First-principles data

At the DFT (PBE) level, TiIrGe (No. 194) shows a density of 11.47 g/cm³, a cohesive energy of 6.11 eV/atom and a states at Fermi level of 0.56 per eV per atom.
At the r2SCAN meta-GGA level, FePdF$_6$ (No. 13) shows an energy of formation of -2.02 eV/atom.